Computed values

The band of the O-C stretch of CH3 bonded to O (the 3rd highest in wavenumber of 3 such; one mode per cell) at the reacting site before the step O-Hf(OMe)3* → O-HfH(OMe)2* + H2C=O (earlier: Hf(OMe)4 monomer binds at O-H and loses OMe as MeOH) on α-cristobalite SiO2(101) with a single-silanol density of 4.9 nm⁻² (1.6 nm² surface cell) was studied in DFT-PBEsol (remark: such values missed their lab check in r2SCAN+rVV10), where its ν̃_harm equals 1067 cm^-1.